Simulation summary

RPBE//r²SCAN+rVV10 predicts that the etch step *RuOCl + *Cl → RuOCl2(g) (the Ru is an adatom, and takes Cl from the terrace) on Ru(101̄0) whose terrace holds 6.5 Cl atoms per nm² (periodic surface cell, 0.92 nm² in area) (remark: not checked against measurements; its electronic state is in doubt; r2SCAN+rVV10's magnetism here may be an artefact; the open-shell product is less sure; the saddle may be that of another motion) has an effective barrier including desorption, defined as the largest rise from any state to a later state of 2.71 eV.

PBEsol gives the open step edge parallel to [11̄00] between (0001) terraces of Ti (P6₃/mmc, hexagonal) (stepped (1 1 2̄ 11) face without reconstruction, monolayer steps, 8.0 Å terrace width, two alternating steps averaged, mean of the 6-coordinate Ti atoms counting bonds up to 3.41 Å) an atomic shift from the bulk-truncated position perpendicular to the vicinal plane (positive toward the vacuum) of -0.20 Å, a mean signed deviation of bond lengths from their bulk values of -3.3 % and a centre of the occupied d band (ε_d − E_F) of -0.90 eV.

harmonic transition-state theory on RPBE//rev-vdW-DF2 predicts that the reaction SiClI2* → SiClI* + I* on Si-terminated Mo5Si3(110) (remark: further bonds break past the saddle) has a log10 of the forward rate constant in s⁻¹ at 200 °C of 11.4, a log10 of the forward rate constant in s⁻¹ at 300 °C of 11.7, a log10 of the forward rate constant in s⁻¹ at 400 °C of 11.8 and a base-10 logarithm of the per-site reverse rate constant in s⁻¹ at 300 °C and unit coverages of -0.3.

transition-state theory with Eckart tunneling on r²SCAN-D4//ωB97X-D3(BJ) gives the gas-phase protolysis Hf(OH)3F + H2O → Hf(OH)4 + HF (remark: the same calculation in ωB97M-V missed its lab check on rates) a base-10 logarithm of the limiting high-pressure rate constant k_∞ in cm³ molecule⁻¹ s⁻¹ at 100 °C of -17.4, a base-10 logarithm of the limiting high-pressure rate constant k_∞ in cm³ molecule⁻¹ s⁻¹ at 200 °C of -15.6, a base-10 logarithm of the limiting high-pressure rate constant k_∞ in cm³ molecule⁻¹ s⁻¹ at 300 °C of -14.5 and a base-10 logarithm of the limiting high-pressure rate constant k_∞ in cm³ molecule⁻¹ s⁻¹ at 400 °C of -13.9.

r²SCAN+rVV10 predicts that the reaction Si-O + HBr → Si-Br + H-O of one molecule with one Si-O bond in non-crystalline Hf₂Si₂O₅N₂ (local environment of one bond selected as typical: 1.67 Å long, 2 O and 2 N on the attacked Si, 2 Si on the outgoing O, whose other bond lies at 129° to it, in the pre-reaction complex) (remark: a learned potential made the glass; other bonds change too) has a net Bader charge of the silicon atom under attack of 3.14 e, a net atomic charge of the leaving O from Bader analysis of -1.63 e, a Bader charge of the molecule-derived Br of -0.11 e and a partial charge (Bader) on the transferred H of 0.09 e.

optB86b-vdW on r²SCAN geometries gives a Fe_Si center in Ti₅Si₃ (P6₃/mcm, hexagonal) a Fe magnetic moment of 0 μB.

r2SCAN gives interstitial B in amorphous Hf₄₁Si₁₁N₄₈ (largest interstitial voids as initial sites, relaxed, arithmetic mean over sites) (remark: not checked against measurements; a learned potential made the glass) an insertion energy relative to bulk B of 0.56 eV.

r2SCAN predicts that rocksalt-structured Al₀.₇₅Sc₀.₂₅N with 8.33% of its cation sites taken by Mg and 8.33% by Si (0 GPa, Al₂₈Sc₁₂Si₄Mg₄N₄₈ quasirandom supercell, single configuration) (remark: not checked against measurements) has a unit-cell parameter a of 4.184 Å.

harmonic transition-state theory on optB88-vdW//rev-vdW-DF2 gives the reaction MoF5* + SiI3* → MoF4* + SiFI3* on Si-terminated hexagonal MoSi2(10-11) (remark: the same calculation in rev-vdW-DF2 missed its lab check on barriers; the surface itself rearranges; an adsorbate has partly split; the path's real top is probably higher; only an estimate, as no saddle converged) a base-10 logarithm of the per-site forward rate constant in s⁻¹ at 200 °C and unit coverages of -2.9, a base-10 logarithm of the per-site forward rate constant in s⁻¹ at 300 °C and unit coverages of 0.1 and a base-10 logarithm of the per-site forward rate constant in s⁻¹ at 400 °C and unit coverages of 2.2.

CCSD(T)//ωB97X-D3(BJ) predicts that Si(OCH₃)₂(OH)₂ + H₂O → Si(OCH₃)(OH)₃ + CH₃OH (gas-phase protonolysis) (remark: the same calculation in ωB97M-V missed its lab check on activation energies) has an enthalpy barrier at 298 K with respect to the free reactants on the singlet potential energy surface of 80.8 kJ mol⁻¹.

PBE0-D3(BJ)//ωB97X-D3(BJ) predicts that SiCl₄ + HBr → SiBrCl₃ + HCl (gas-phase protonolysis) (remark: the same calculation in ωB97M-V missed its lab check on activation energies) has an enthalpy barrier at 298 K with respect to the free reactants on the singlet potential energy surface of 151.9 kJ mol⁻¹.

r²SCAN+rVV10 gives W(CO)₆ adsorbed on hydroxylated wurtzite ZnO(0001) with 5.6 bridging OH per nm² (intact molecule, surface coverage 0.92 nm^-2) (remark: the slab has an unscreened polarization field; a bond of the surface opens) a surface preparation energy (distortion to the adsorption geometry) of 2.90 eV, an adsorbate strain energy (distortion/interaction analysis) of 2.20 eV, an interaction energy between the distorted adsorbate and distorted surface of -6.55 eV and a ΔE_c,nl on adsorption (nonlocal dispersion term) of -0.60 eV.

rev-vdW-DF2 predicts that an ordered monolayer of the carboxylic acid C13H10O2 (R-COOH → RCOO* + ½ H2, R = biphenyl-4-yl) on Ni(111) (clean surface) (molecules packed at 3.85 per nm², 2 to a cell) (remark: this kind of calculation missed its lab check; such tilts were far too large) has an average chain tilt angle with respect to the surface normal of 29 °.

harmonic transition-state theory on r²SCAN+rVV10//rev-vdW-DF2 predicts that the reaction IrF4* → IrF3* + F* on Ir(100) (remark: the same calculation in rev-vdW-DF2 missed its lab check on barriers) has a log10 of the forward rate constant in s⁻¹ at 200 °C of 8.9, a log10 of the forward rate constant in s⁻¹ at 300 °C of 9.7, a log10 of the forward rate constant in s⁻¹ at 400 °C of 10.2 and a base-10 logarithm of the per-site reverse rate constant in s⁻¹ at 300 °C and unit coverages of 3.0.

r2SCAN predicts that a Sc_Hf-Cuᵢ pair in monoclinic HfO₂ (charge-state-specific ground-state geometry) (remark: not checked against measurements) has a lowest eigenvalue of the elastic dipole tensor in charge state +2, with the Fermi level at the VBM (positive for lattice expansion) of 2.2 eV, a second-largest principal value of the elastic dipole tensor P_ij at q = +2 with the Fermi level at the valence band edge (positive sign for expansion) of 7.5 eV and a maximum principal elastic dipole, charge +2, E_F − E_VBM = 0 (positive for expansion) of 11.8 eV.

HSE06 gives a Pt_Al center in AlN (charge 0, spin 3/2, about C3v symmetry, nucleus: Pt with 4 N at 2.09 to 2.10 Å, part of the defect and with the most spin) (remark: transition-metal guests' couplings missed their lab check; much of the isotropic part may be the PAW potential's error; the orbital term is left out, and may be large) a platinum-195 hyperfine interaction principal value of least magnitude of -935 MHz, an intermediate-magnitude principal value of the ¹⁹⁵Pt hyperfine tensor of -935 MHz, a largest-magnitude principal value of the ¹⁹⁵Pt hyperfine tensor of -954 MHz and a ¹⁹⁵Pt isotropic hyperfine coupling, core-polarization part of -855 MHz.